formula & symmetry & case & functional & remark & result \\
\hline
InBP2 & R3m & - & HSE06 & - & theoretical bandgap 0.51 eV \\
Al3InSc2N6 & Pmm2, no. 25 & Cd_Al (site 3 of 3), substitution level 1/12 & r²SCAN+rVV10 & doubtful: it includes the strain energy of another functional's geometry & ΔE_sub 5.63 eV \\
PdF5 & C2/c, no. 15 & - & rev-vdW-DF2 & - & V/N 12.4 A^3/atom \\
(010) FeMnS3 surface & P2_1/m, no. 11 & 9.7 Å thick & MACE-MPA-0 (machine-learned potential) & - & surface formation energy 0.46 J m⁻² \\
(010) WTi2ZrN2 surface & Amm2, no. 38 & 10.4 Å thick & PBEsol & - & surface formation energy 2.18 J m⁻² \\
GaCu2AgS4 & Pmn2_1, no. 31 & neutral V_Cu, 32-atom host supercell, chemical potentials taken from the elemental phases & PET-MAD-S 1.6 (machine-learned potential) & - & formation energy E_f 1.98 eV \\
Bi3Ir4SbSe4 & R3, no. 146 & - & TASK & - & strong optical absorption onset E_onset at 10 μm⁻¹ 1.697 eV; reflectance (589 nm) 51.71 %; refractive index at 589 nm 5.550; imaginary refractive index (589 nm) 1.753; refractive index at 193 nm 1.839; imaginary refractive index (193 nm) 2.367 \\
Ga2Au2ScY & - & thin film exposing the (11-20) face, roughly 9 Å in thickness, outermost Au sites occupied by Cu & rev-vdW-DF2 & - & E_vac − EF 4.32 eV \\
RuSc6Te2 & P31m, no. 157 & Mo_Sc (11-fold site), substitution level 1/18 & r2SCAN & - & lattice parameter a 7.677 angstrom; lattice parameter c 3.813 angstrom; average distance from the impurity site to the 11 nearest atoms 3.133 angstrom; relative change in volume per atom -2.038 % \\
orthorhombic PdSi & - & Mg_Pd, substitution level 1/16 & r2SCAN & - & mean density of states in a window of roughly ±0.4 eV centred on EF 0.286 states/eV per atom \\
Zr4C2SbS & P-6m2, no. 187 & - & PBEsol & - & E_f -1.20 eV/atom \\
PtCaF6 & R-3, no. 148 & Lu_Ca, substitution level 1/4 & SevenNet-l3i5 (machine-learned potential) & - & ΔE_sub -2.38 eV \\
(110) AuCa2N surface & Cmcm, no. 63 & 10.3 Å thick & LDA & - & electron affinity χ 2.77 eV \\
LaIrO4 & P21/c & - & PBEsol & - & E_f -1.93 eV/atom \\
(110) TlKSe3 surface & Cmc2_1, no. 36 & 6.0 Å thick & r2SCAN & - & electron affinity χ 2.75 eV \\
(010) ZnCu5Au4 surface & C2/m, no. 12 & 7.7 Å thick & r2SCAN & - & ⟨dNN⟩ 2.609 angstrom; slab thickness between the outermost nuclei 5.957 angstrom; shortest interatomic distance 2.576 angstrom \\